La2Pt2Zn3 [C2/m] was studied in DFT (r2SCAN), where its hyperbolic bandwidth equals 0.00 eV and its average imaginary part of the interband relative permittivity (800–2500 nm) equals 35.

Within DFT (r2SCAN), monoclinic Y5AgS4 [C2/m, no. 12] is found to have a hyperbolic bandwidth of 0.00 eV and an average imaginary part of the interband relative permittivity (800–2500 nm) of 30.

Within DFT (r2SCAN), tetragonal TiNbRh2 [P4/mmm, no. 123] is found to have a hyperbolic bandwidth of 0.00 eV and an average imaginary part of the interband relative permittivity (800–2500 nm) of 46.

tetragonal Ca4Au3Bi [I4/mmm, no. 139] was studied in DFT (r2SCAN), where its hyperbolic bandwidth equals 0.00 eV and its average imaginary part of the interband relative permittivity (800–2500 nm) equals 17.

Within DFT (r2SCAN), tetragonal ZrTa2Nb3 [P4/mmm, no. 123] is found to have a hyperbolic bandwidth of 0.00 eV and an average imaginary part of the interband relative permittivity (800–2500 nm) of 38.

Within DFT (r2SCAN), hexagonal YScPt [P-62m, no. 189] is found to have a hyperbolic bandwidth of 0.00 eV and an average imaginary part of the interband relative permittivity (800–2500 nm) of 23.

orthorhombic BaSrAu4 [Immm, no. 71] was studied in DFT (r2SCAN), where its hyperbolic bandwidth equals 0.00 eV and its average imaginary part of the interband relative permittivity (800–2500 nm) equals 13.

Within DFT (r2SCAN), hexagonal Ti2RhPdAl2 [P-6m2, no. 187] is found to have a hyperbolic bandwidth of 0.00 eV and an average imaginary part of the interband relative permittivity (800–2500 nm) of 51.

tetragonal CaSi3 [I4/mmm, no. 139] was studied in DFT (r2SCAN), where its hyperbolic bandwidth equals 0.00 eV and its average imaginary part of the interband relative permittivity (800–2500 nm) equals 45.

rhombohedral MgAgAu4Al2 [R-3m, no. 166] was studied in DFT (r2SCAN), where its hyperbolic bandwidth equals 0.00 eV and its average imaginary part of the interband relative permittivity (800–2500 nm) equals 27.

monoclinic SrIrAl11 [C2/m, no. 12] was studied in DFT (r2SCAN), where its hyperbolic bandwidth equals 0.00 eV and its average imaginary part of the interband relative permittivity (800–2500 nm) equals 70.

Within DFT (r2SCAN), hexagonal BaSrIn2Sn2 [P63/mmc, no. 194] is found to have a hyperbolic bandwidth of 0.00 eV and an average imaginary part of the interband relative permittivity (800–2500 nm) of 18.